| formula | space group | system | theory | result |
|---|---|---|---|---|
| trigonal PtNiAl$_3$ | P3m1, No. 156 | (11$\bar{2}$0) facet, slab thickness = 6.2 Å | PBE | mean distance to the nearest neighbour 2.470 Å; distance between the film's outermost nuclei 4.242 Å; shortest distance between two atoms 2.405 Å |
| monoclinic As$_2$Te$_3$ | C2/m, No. 12 | ultrathin sheet, 1 layer thick | PBE+D3(BJ) | mean distance to the nearest neighbour 2.732 Å; height between the outermost atoms 6.067 Å; lattice constant a 3.992 Å; lattice constant b 9.972 Å |
| monoclinic WTeS | C2/m, No. 12 | ultrathin sheet, 1 layer thick | PBE+D3(BJ) | mean distance to the nearest neighbour 2.507 Å; height between the outermost atoms 3.914 Å; lattice constant a 3.328 Å; lattice constant b 5.684 Å |
| trigonal LiCaGaAs$_2$ | P3m1, No. 156 | (11$\bar{2}$0) facet, slab thickness = 8.3 Å | PBEsol | mean distance to the nearest neighbour 2.538 Å; distance between the film's outermost nuclei 6.738 Å; shortest distance between two atoms 2.358 Å |
| karrooite (MgTi$_2$O$_5$) | Cmcm, No. 63 | (001) facet, slab thickness = 10.1 Å | PBE | mean distance to the nearest neighbour 1.853 Å; distance between the film's outermost nuclei 9.071 Å; shortest distance between two atoms 1.688 Å |
| ZrAs2 | Pnma | (010) surface, 7.3 Å film | LDA | mean distance to the nearest neighbour 2.628 Å; distance between the film's outermost nuclei 5.983 Å; shortest distance between two atoms 2.532 Å |
| Ti2Mo3 | - | (100) film, about 13 Å thick ({211} on the underlying cubic axes), with Nb for the outermost Ti | PBEsol | mean distance to the nearest neighbour 2.615 Å; height between the outermost atoms 11.19 Å; distance from a replaced site to the nearest atom of the rest of the film 2.549 Å |
| β-Ga2O3 | C2/m | (100) surface, 12.1 Å film | PBE | mean distance to the nearest neighbour 1.888 Å; distance between the film's outermost nuclei 10.22 Å; shortest distance between two atoms 1.852 Å |
| monoclinic In$_2$GaAlP$_4$ | Cm, No. 8 | (010) facet, slab thickness = 4.0 Å | PBEsol | mean distance to the nearest neighbour 2.345 Å; distance between the film's outermost nuclei 2.642 Å; shortest distance between two atoms 2.291 Å |
| Fe$_8$S$_4$TeSe$_3$ | - | ultrathin sheet | PBEsol | mean distance to the nearest neighbour 2.190 Å; height between the outermost atoms 2.799 Å; lattice constant a 7.229 Å; mean distance from Se to its 4 nearest neighbours 2.291 Å; mean distance from Te to its 4 nearest neighbours 2.456 Å |
| MgCd2Zn2Te5 | Imm2 | (010) surface, 6.7 Å film | PBEsol | mean distance to the nearest neighbour 2.677 Å; distance between the film's outermost nuclei 4.904 Å; shortest distance between two atoms 2.595 Å |
| BaCO3 | Pnma | (001) surface, 13.3 Å film | LDA | mean distance to the nearest neighbour 1.557 Å; distance between the film's outermost nuclei 11.60 Å; shortest distance between two atoms 1.273 Å |
| rhombohedral Sb$_2$SeTe$_2$ | R3m, No. 160 | ultrathin sheet, 1 layer thick | PBE+D3(BJ) | mean distance to the nearest neighbour 2.947 Å; height between the outermost atoms 7.285 Å; lattice constant a 4.158 Å |
| Nb2CrFe | P4/mmm | (110) surface, 6.5 Å film | PBEsol | mean distance to the nearest neighbour 2.563 Å; distance between the film's outermost nuclei 4.404 Å; shortest distance between two atoms 2.466 Å |
| rutile HfO$_2$ | P4$_2$/mnm, No. 136 | (110) facet, slab thickness = 10.1 Å | LDA | mean distance to the nearest neighbour 1.996 Å; distance between the film's outermost nuclei 9.330 Å; shortest distance between two atoms 1.945 Å |
| FeSi-type CoSi | - | (001) facet, slab thickness = 8.8 Å | PBEsol | mean distance to the nearest neighbour 2.289 Å; distance between the film's outermost nuclei 7.280 Å; shortest distance between two atoms 2.267 Å |
| rhombohedral YLuAsBi | R3m, No. 160 | (11$\bar{2}$0) facet, slab thickness = 4.2 Å | PBE | mean distance to the nearest neighbour 2.791 Å; distance between the film's outermost nuclei 3.103 Å; shortest distance between two atoms 2.697 Å |
| rhombohedral Mg$_4$CdS$_5$ | R3m, No. 160 | (11$\bar{2}$0) facet, slab thickness = 8.1 Å | PBE | mean distance to the nearest neighbour 2.413 Å; distance between the film's outermost nuclei 6.700 Å; shortest distance between two atoms 2.373 Å |
| δ-AuSn | P6$_3$/mmc, No. 194 | (10$\bar{1}$0) facet, slab thickness = 15.0 Å | PBEsol | mean distance to the nearest neighbour 2.792 Å; distance between the film's outermost nuclei 13.41 Å; shortest distance between two atoms 2.751 Å |
| corundum-type In$_2$S$_3$ | - | (0001) facet, slab thickness = 11.7 Å | PBEsol | mean distance to the nearest neighbour 2.556 Å; distance between the film's outermost nuclei 9.021 Å; shortest distance between two atoms 2.488 Å |
| hexagonal La$_2$O$_3$ | - | (0001) facet, slab thickness = 6.2 Å | PBE | mean distance to the nearest neighbour 2.434 Å; distance between the film's outermost nuclei 4.288 Å; shortest distance between two atoms 2.358 Å |
| trigonal AlGaN$_2$ | P3m1, No. 156 | (11$\bar{2}$0) facet, slab thickness = 7.9 Å | PBEsol | mean distance to the nearest neighbour 1.863 Å; distance between the film's outermost nuclei 6.433 Å; shortest distance between two atoms 1.780 Å |
| trigonal Ge$_3$Si$_2$C$_3$ | P3m1, No. 156 | (11$\bar{2}$0) facet, slab thickness = 8.2 Å | PBE | mean distance to the nearest neighbour 1.931 Å; distance between the film's outermost nuclei 8.709 Å; shortest distance between two atoms 1.357 Å |
| TiTaRuCo | P4mm | (110) surface, 8.6 Å film | PBEsol | mean distance to the nearest neighbour 2.530 Å; distance between the film's outermost nuclei 6.594 Å; shortest distance between two atoms 2.383 Å |